the study of a defect (r²SCAN, against HSE06's band edges, with one trapped carrier's self-interaction removed) gives bromine-site selenium in Sr$_{3}$SbBr$_{3}$ in Pm-3m, #221 a formation energy of the defect with the Fermi level at mid-gap, under growth conditions that favour it of 0.80 eV.

r²SCAN+rVV10 gives ordered Mg$_{0.5}$Zn$_{0.5}$Te in R3m, #160 a compression modulus of 44 GPa.

r2SCAN gives barium actinium nickel sulfide (BaAc$_{4}$NiS$_{4}$) in Pmmn, #59 a net magnetic moment μ of 0.00 μ_B/atom.

an optimally tuned hybrid (PBE-based) gives calcium bismuth iodide (Ca$_{2}$BiI) in C2/c, #15 a short-range HFX fraction α$_{SR}$ (tuned) of 35.8 % and a position variance ⟨r²⟩ − ⟨r⟩² of the tuning Wannier function of 5.67 Å².

r²SCAN+U gives FeCrO(PO$_{4}$) in Pnma, #62 an E$_{f}$ of -2.27 eV atom⁻¹.

r²SCAN+rVV10 predicts that MnIn$_{14}$GeTe$_{8}$Se$_{16}$ in Cm, #8 has an E$_{f}$ of -0.55 eV atom⁻¹.

r²SCAN+rVV10 gives the (11-1) surface plane of Ra$_{3}$SnSi$_{3}$Se in C2/m, #12 a surface formation energy of 0.66 J m-2.

r²SCAN+rVV10 predicts that Ba2BiScO6 in Fm-3m has a net magnetic moment μ of 0.00 μ_B/atom.